{"formula": "(11-20) trigonal CoPdNi surface", "sg": "P3m1", "case": "film thickness 5.2 Å", "xc": "PBEsol", "surface energy γ [J m⁻²]": 2.19}
{"formula": "(11-20) rhombohedral ordered In0.5Ga0.5P0.5Sb0.5 surface", "sg": "R3m", "case": "film thickness 4.2 Å", "xc": "PBEsol", "surface energy γ [J m⁻²]": 0.32}
{"formula": "(1 1 0) orthorhombic Na2LiGaAs2 surface", "sg": "Cmce", "case": "film thickness 9.2 Å", "xc": "PBE+D3", "remark": "doubtful: it includes the strain energy of another functional's geometry", "surface energy γ [J m⁻²]": 0.76}
{"formula": "NaBi3", "sg": "P63/mmc", "case": "(0001) surface, 8.4 Å film", "xc": "PET-MAD-S 1.6 (machine-learned potential)", "surface energy γ [J m⁻²]": 0.24}
{"formula": "(0 1 0) orthorhombic TiPtSiGe surface", "sg": "Pmc2_1", "case": "film thickness 6.5 Å", "xc": "r2SCAN", "remark": "doubtful: it includes the strain energy of another functional's geometry", "surface energy γ [J m⁻²]": 1.49}
{"formula": "(1 0 0) monoclinic CoNiAl2 surface", "sg": "P2_1", "case": "film thickness 13.7 Å", "xc": "r2SCAN", "remark": "doubtful: it includes the strain energy of another functional's geometry", "surface energy γ [J m⁻²]": 2.00}
{"formula": "(10-11) rhombohedral AgAl surface", "sg": "R-3m", "case": "film thickness 10.2 Å", "xc": "EAM (force field)", "surface energy γ [J m⁻²]": 1.05}
{"formula": "(0 0 1) rocksalt titanium nitride surface", "case": "film thickness 8.5 Å", "xc": "PET-OMat-S (machine-learned potential)", "surface energy γ [J m⁻²]": 1.10}
{"formula": "(1 1 0) tetragonal tantalum arsenide surface", "sg": "I4_1md", "case": "film thickness 7.3 Å", "xc": "PW91", "remark": "doubtful: it includes the strain energy of another functional's geometry", "surface energy γ [J m⁻²]": 1.83}
{"formula": "CaFe2P2", "sg": "I4/mmm", "case": "(101) surface, 7.1 Å film", "xc": "PBE", "remark": "doubtful", "surface energy γ [J m⁻²]": 1.70}
{"formula": "NiB", "sg": "Cmcm", "case": "(001) surface, 7.5 Å film", "xc": "PET-OMat-S (machine-learned potential)", "surface energy γ [J m⁻²]": 2.43}
{"formula": "(0 1 0) orthorhombic YSc2InAlN5 surface", "sg": "Imm2", "case": "film thickness 9.2 Å", "xc": "PBEsol", "surface energy γ [J m⁻²]": 1.00}
{"formula": "(10-10) Fe2P-type dinickel phosphide surface", "case": "film thickness 20.1 Å", "xc": "PBEsol", "surface energy γ [J m⁻²]": 1.46}
{"formula": "(1 0 0) tetragonal Hf4ZnSi surface", "sg": "I422", "case": "film thickness 6.6 Å", "xc": "PET-OMAD-S (machine-learned potential)", "surface energy γ [J m⁻²]": 2.28}
{"formula": "(1 1 0) tetragonal silica surface", "sg": "I-4", "case": "film thickness 18.8 Å", "xc": "PBE", "surface energy γ [J m⁻²]": 1.59, "experiment": "SiO2 (amorphous): mean surface energy 0.259 J/m² (296 K, heat of solution)"}
{"formula": "(1 1 0) cubic gadolinium monosulfide surface", "sg": "Fm-3m", "case": "film thickness 3.9 Å", "xc": "r2SCAN", "remark": "not the ground state; doubtful: it includes the strain energy of another functional's geometry", "surface energy γ [J m⁻²]": 1.10}
{"formula": "(0 0 1) tetragonal rutile vanadium dioxide surface", "case": "film thickness 5.6 Å", "xc": "PBE", "remark": "doubtful: it includes the strain energy of another functional's geometry", "surface energy γ [J m⁻²]": 0.93}
{"formula": "(0 1 0) orthorhombic TiNbMo2 surface", "sg": "Imm2", "case": "film thickness 6.7 Å", "xc": "r2SCAN", "surface energy γ [J m⁻²]": 2.66}
{"formula": "(11-20) rhombohedral dicalcium nitride surface", "sg": "R-3m", "case": "film thickness 8.9 Å", "xc": "PBE", "surface energy γ [J m⁻²]": 1.02}
{"formula": "(11-20) trigonal Ga2AlAs3 surface", "sg": "P3m1", "case": "film thickness 4.1 Å", "xc": "PET-MAD-S 1.6 (machine-learned potential)", "surface energy γ [J m⁻²]": 0.60}
{"formula": "(0 0 1) orthorhombic Cu2Zn surface", "sg": "Cmcm", "case": "film thickness 7.4 Å", "xc": "PET-MAD-S 1.6 (machine-learned potential)", "surface energy γ [J m⁻²]": 1.60}
{"formula": "(0 0 1) δ′-dititanium nitride surface", "case": "film thickness 13.2 Å", "xc": "PBE", "remark": "doubtful: it includes the strain energy of another functional's geometry", "surface energy γ [J m⁻²]": 1.89}
{"formula": "(0 1 0) monoclinic InGa2Sb3 surface", "sg": "Cm", "case": "film thickness 13.5 Å", "xc": "SevenNet-0 (machine-learned potential)", "surface energy γ [J m⁻²]": 0.33}
{"formula": "(11-20) trigonal ordered In0.5Ga0.5As0.5Sb0.5 surface", "sg": "P3m1", "case": "film thickness 6.6 Å", "xc": "SevenNet-l3i5 (machine-learned potential)", "surface energy γ [J m⁻²]": 0.40}
{"formula": "Ba2AgSb", "sg": "Fm-3m", "case": "(110) surface, 5.9 Å film", "xc": "PET-MAD-S 1.6 (machine-learned potential)", "surface energy γ [J m⁻²]": 0.48}
{"formula": "(11-20) hexagonal TiMoCS surface", "sg": "P-6m2", "case": "film thickness 8.0 Å", "xc": "PET-OMat-S (machine-learned potential)", "surface energy γ [J m⁻²]": 1.64}
{"formula": "InGaPAs", "sg": "P3m1", "case": "(11-20) surface, 4.1 Å film", "xc": "PBE+D3", "remark": "doubtful: it includes the strain energy of another functional's geometry", "surface energy γ [J m⁻²]": 0.58}
{"formula": "wurtzite CdS", "sg": "P63mc", "case": "(10-10) surface, 14.6 Å film", "xc": "r2SCAN", "remark": "doubtful: it includes the strain energy of another functional's geometry", "surface energy γ [J m⁻²]": 0.42}
{"formula": "(1 1 1) cubic ruthenium surface", "sg": "Fm-3m", "case": "film thickness 11.0 Å", "xc": "PBEsol", "remark": "doubtful: it includes the strain energy of another functional's geometry", "surface energy γ [J m⁻²]": 2.76}
{"formula": "(1 1 0) cubic mercury telluride surface", "sg": "F-43m", "case": "film thickness 14.0 Å", "xc": "r2SCAN", "surface energy γ [J m⁻²]": 0.15}
{"formula": "(1 0 0) tetragonal VIr3 surface", "sg": "I4/mmm", "case": "film thickness 7.6 Å", "xc": "PBEsol", "surface energy γ [J m⁻²]": 3.40}
{"formula": "(10-10) trigonal PdNi surface", "sg": "P-3m1", "case": "film thickness 6.9 Å", "xc": "LDA", "remark": "doubtful: it includes the strain energy of another functional's geometry", "surface energy γ [J m⁻²]": 2.11}